Computed values

Formula; Symmetry; Case; Functional; Result
O1-NiO2; #164; -1.6% uniaxial strain parallel to [1-100]; HSE06+D3; "energy relative to the unstrained cell 3.052 meV/atom; uniaxial stress, positive in tension -5.943 GPa"
cubic CsCdCl3; #221; +4.5% biaxial strain parallel to (001), zero out-of-plane strain; DFT-PBEsol; "energy relative to the unstrained cell 24.33 meV/atom; mean in-plane stress, positive in tension 2.874 GPa"
HgMg3Se3Te; #156; +2.4% biaxial strain parallel to (11-20), zero out-of-plane strain; DFT (r2SCAN); "energy relative to the unstrained cell 9.976 meV/atom; mean in-plane stress, positive in tension 2.228 GPa"
MgScNO; P4/mmm; +2.4% uniaxial strain along [001], other dimensions held; DFT (LDA); "energy relative to the unstrained cell 6.175 meV/atom; uniaxial stress, positive in tension 8.079 GPa"